Calculated properties

According to DFT-r2SCAN, Ir3 V1 (space group #194) has a ΔEf of -0.55 eV/atom.
According to r2SCAN+rVV10, F2 O1 Sn2 (space group #12) has a ΔEf of -2.04 eV/atom.
At the DFT-r2SCAN level, MgZr6Rh5 (space group Immm) shows a ΔEf of -0.65 eV/atom.
According to DFT-r2SCAN, TaFeB3 (space group Cmcm) has a ΔEf of -0.53 eV/atom.
At the r2SCAN+rVV10 level, Ba1 Pd1 Te1 (space group #194) shows a ΔEf of -1.36 eV/atom.
At the DFT-r2SCAN level, ordered Na0.5Li1.5PaS3 (space group #12) shows a ΔEf of -1.69 eV/atom.
According to DFT-r2SCAN, ytterbium(II) hydride (space group #62) has a ΔEf of -0.71 eV/atom. As measured, it has a formation enthalpy of -43.3 kcal/mol (from dissociation pressures).
According to r2SCAN+rVV10, Bi3 La2 Sn3 (space group #47) has a ΔEf of -0.60 eV/atom.
According to r2SCAN+U, Fe4O5F3 (space group Pc) has a ΔEf of -1.87 eV/atom.
According to r2SCAN+rVV10, Am1 Br3 Tl1 (space group #63) has a ΔEf of -1.61 eV/atom.
According to DFT-r2SCAN, RhSe (space group R3m) has a ΔEf of -0.37 eV/atom.
According to DFT-r2SCAN, B3 Be1 W4 (space group #25) has a ΔEf of -0.37 eV/atom.
At the r2SCAN+rVV10 level, ordered LiBaSb0.5As0.5 (space group #187) shows a ΔEf of -1.16 eV/atom.
According to r2SCAN+rVV10, C4H12N4O6 (space group #15) has a ΔEf of -0.36 eV/atom.
According to DFT-r2SCAN, Al3 Au1 Ge2 Y3 (space group #189) has a ΔEf of -0.79 eV/atom.
At the DFT-r2SCAN level, Mg2 Pt3 Sc2 (space group #166) shows a ΔEf of -1.07 eV/atom.
According to DFT-r2SCAN, Ta5P4 (space group I4/m) has a ΔEf of -0.80 eV/atom.
At the r2SCAN+rVV10 level, C8H10CuN6S2 (space group #2) shows a ΔEf of -0.03 eV/atom.
According to r2SCAN+rVV10, Ce1 Cl6 Hg1 K1 (space group #163) has a ΔEf of -1.96 eV/atom.
At the DFT-r2SCAN level, Ba2BiCu2S5 (space group C2/m) shows a ΔEf of -1.20 eV/atom.
According to r2SCAN+rVV10, Er1 K3 La2 Se6 (space group #12) has a ΔEf of -2.07 eV/atom.
According to DFT-r2SCAN, F9 Sr1 Tl3 Zn2 (space group #164) has a ΔEf of -2.63 eV/atom.
At the DFT-r2SCAN level, C14 Laves phase TbRe2 shows a ΔEf of -0.23 eV/atom.
At the r2SCAN+U+rVV10 level, Cl8 Fe1 In2 (space group #12) shows a ΔEf of -1.22 eV/atom.
According to DFT-r2SCAN, SrGa2 (space group Imma) has a ΔEf of -0.55 eV/atom.
According to DFT-r2SCAN, tricalcium magnesium disilicate (space group #15) has a ΔEf of -3.25 eV/atom. As measured, Ca3MgSi2O8 (merwinite, P21/c) has a formation enthalpy of -4536.2 kJ/mol (298.15 K).
At the r2SCAN+rVV10 level, Tl3CeNp3S8 (space group R-3m) shows a ΔEf of -1.60 eV/atom.
According to DFT-r2SCAN, Gd1 Lu7 O12 (space group #24) has a ΔEf of -3.84 eV/atom.
According to DFT-r2SCAN, Sn3 Ta1 Ti6 (space group #11) has a ΔEf of -0.28 eV/atom.
According to DFT-r2SCAN, Cu1 La1 Ni1 Zn1 (space group #160) has a ΔEf of -0.29 eV/atom.
According to DFT-r2SCAN, Ge13 Zr20 (space group #10) has a ΔEf of -0.88 eV/atom.
According to DFT-r2SCAN, Co1 Mg23 Y6 (space group #225) has a ΔEf of -0.08 eV/atom.